Calculated properties

Task: estimate the SCAN result for SnO (Cmc21) (at 2 GPa).
Answer: electron band mass 0.24 m_e

Q: What does DFT-PBE give for AsAl₂BN₄ (No. 6) (+1.5% biaxial strain in the (001) plane)?
A: The electron band mass is 0.95 m_e.

Q: What does DFT (LDA) give for ordered W₀.₂₅Mo₀.₇₅S₂ (No. 25) (remark: doubtful)?
A: The electron band mass is 0.71 m_e.

Task: estimate the PBE+D3(BJ) result for CsCdF2I (Pmmm) (+1% biaxial strain in the (001) plane).
Answer: electron band mass 0.35 m_e

Q: What does DFT (r2SCAN) give for Mo4SSe4Te3 (Pm)?
A: The electron band mass is 0.70 m_e.

Task: estimate the DFT (LDA) result for SnZnO₂ (No. 99) (at 3 GPa).
Answer: electron band mass 0.41 m_e

Q: What does PBEsol+U give for ordered PbHf₀.₅Ti₀.₅O₃ (No. 107)?
A: The electron band mass is 0.29 m_e.

Q: What does GFN1-xTB (tight binding) give for AlB₃N₄ (No. 25) (remark: doubtful: it relaxed to a cell whose proportions differ from the given one's by over 8%)?
A: The electron band mass is 1.33 m_e.

Q: What does DFT (LDA) give for SnGeN2 (Ima2) (-0.75% biaxial strain in the (001) plane)?
A: The electron band mass is 0.27 m_e.

Q: What does RPBE give for ordered Ba₀.₅Sr₀.₅HfO₃ (No. 123) (+1.6% biaxial strain in the (110) plane, other dimensions held)?
A: The electron band mass is 0.51 m_e.

Q: What does DFT (r2SCAN) give for ordered Cd₀.₅Zn₀.₅Te (No. 115)?
A: The electron band mass is 0.10 m_e.

Task: estimate the DFT (r2SCAN) result for Sr₂HgB₂O₆ (No. 166) (-3% biaxial strain in the (0001) plane, other dimensions held).
Answer: electron band mass 0.38 m_e

Q: What does DFT (r2SCAN) give for ordered Zr₀.₇₅Hf₀.₂₅O₂ (No. 25) (+2% uniaxial strain along [001])?
A: The electron band mass is 0.91 m_e.

Task: estimate the revPBE+D3(BJ) result for SnGe3O8 (Cmmm) (-2.4% uniaxial strain along [010]).
Answer: electron band mass 0.20 m_e

Q: What does DFT (r2SCAN) give for Zr₃Si₅C₈ (No. 156) (+1% uniaxial strain along [0001])?
A: The electron band mass is 0.86 m_e.

Q: What does DFT-PBE give for Ga₅AlAs₆ (No. 8) (-0.75% biaxial strain in the (001) plane)?
A: The electron band mass is 0.03 m_e.